First-principles data

Task: estimate the HSE06-D3(BJ)//r²SCAN+rVV10 result for the etch step (*NH)2(*O)SiF + HF(g) + HF(g) → (*NH)(*O)SiF2···*NH2 + HF(g) (HF adding across the Si-N back bond, with a second HF as the proton's relay; NH in place of two of the site's O neighbours) on α-cristobalite SiO2(101) with 4.9 single silanols per nm² (1.63 nm² cell) (remark: r2SCAN+rVV10 missed its lab check on barriers; a higher saddle may lie on the way; the saddle covers only a later part of the step).
Answer: activation barrier (from the adsorbed state) 0.46 eV and transition-state energy (relative to the separated reactants) -0.52 eV

Task: estimate the ωB97M-V//r²SCAN+rVV10 result for the etch step (*Si)2Si(OH)2 + HF(g) → (*Si)SiF(OH)2 + *SiH (HF breaking the Si-Si back bond; once the site has reacted with 1 H2O) on Si(100)-(2×1) slab fully H-capped at the dimers, one H per dimer atom (surface area of 1.18 nm² per cell) (remark: r2SCAN+rVV10 missed its lab check on barriers).
Answer: activation barrier (from the adsorbed state) 1.65 eV, transition-state energy (relative to the separated reactants) 1.23 eV and reverse barrier 2.60 eV